{"compound": "Y₅Mg₄Zn", "space_group": "P4/mmm, no. 123", "method": "r2SCAN", "optical absorption per unit volume of a small spherical particle in water between 400 and 700 nm [μm²/μm³]": 20, "optical absorption per unit volume of a small spherical particle in water between 700 and 1350 nm [μm²/μm³]": 6.6}
{"compound": "Mg₃Ni₂Ga₃", "space_group": "Cmcm, no. 63", "method": "r2SCAN", "optical absorption per unit volume of a small spherical particle in water between 400 and 700 nm [μm²/μm³]": 17, "optical absorption per unit volume of a small spherical particle in water between 700 and 1350 nm [μm²/μm³]": 3.6}
{"compound": "Ba₂IrPdN", "space_group": "P4/mmm, no. 123", "method": "r2SCAN+rVV10", "optical absorption per unit volume of a small spherical particle in water between 400 and 700 nm [μm²/μm³]": 21, "optical absorption per unit volume of a small spherical particle in water between 700 and 1350 nm [μm²/μm³]": 5.9}
{"compound": "Ag₈InGa₄", "space_group": "C2/m, no. 12", "method": "r2SCAN", "optical absorption per unit volume of a small spherical particle in water between 400 and 700 nm [μm²/μm³]": 13, "optical absorption per unit volume of a small spherical particle in water between 700 and 1350 nm [μm²/μm³]": 2.0}
{"compound": "YRhIn", "space_group": "Pnma, no. 62", "method": "r2SCAN", "optical absorption per unit volume of a small spherical particle in water between 400 and 700 nm [μm²/μm³]": 15, "optical absorption per unit volume of a small spherical particle in water between 700 and 1350 nm [μm²/μm³]": 5.5}
{"compound": "MgAl₈", "space_group": "I4/mmm, no. 139", "method": "r2SCAN", "optical absorption per unit volume of a small spherical particle in water between 400 and 700 nm [μm²/μm³]": 3.1, "optical absorption per unit volume of a small spherical particle in water between 700 and 1350 nm [μm²/μm³]": 1.1}
{"compound": "ScPd₂Zn₂", "space_group": "C2/m, no. 12", "method": "r2SCAN", "optical absorption per unit volume of a small spherical particle in water between 400 and 700 nm [μm²/μm³]": 21, "optical absorption per unit volume of a small spherical particle in water between 700 and 1350 nm [μm²/μm³]": 5.0}
{"compound": "Y₃Ni₂Si₄", "space_group": "C2/m, no. 12", "method": "r2SCAN", "optical absorption per unit volume of a small spherical particle in water between 400 and 700 nm [μm²/μm³]": 18, "optical absorption per unit volume of a small spherical particle in water between 700 and 1350 nm [μm²/μm³]": 7.1}
{"compound": "PdPtAg₄", "space_group": "Pmmm, no. 47", "method": "r2SCAN", "optical absorption per unit volume of a small spherical particle in water between 400 and 700 nm [μm²/μm³]": 23, "optical absorption per unit volume of a small spherical particle in water between 700 and 1350 nm [μm²/μm³]": 5.9}
{"compound": "TiNi₅Ge", "space_group": "P4/mmm, no. 123", "method": "r2SCAN", "optical absorption per unit volume of a small spherical particle in water between 400 and 700 nm [μm²/μm³]": 11, "optical absorption per unit volume of a small spherical particle in water between 700 and 1350 nm [μm²/μm³]": 2.1}
{"compound": "Ca2PtZn3Ge4", "space_group": "P-4m2", "method": "r2SCAN", "optical absorption per unit volume of a small spherical particle in water between 400 and 700 nm [μm²/μm³]": 16, "optical absorption per unit volume of a small spherical particle in water between 700 and 1350 nm [μm²/μm³]": 5.2}
{"compound": "Co₂PdSe₄", "space_group": "C2/m, no. 12", "method": "r2SCAN", "optical absorption per unit volume of a small spherical particle in water between 400 and 700 nm [μm²/μm³]": 20, "optical absorption per unit volume of a small spherical particle in water between 700 and 1350 nm [μm²/μm³]": 5.7}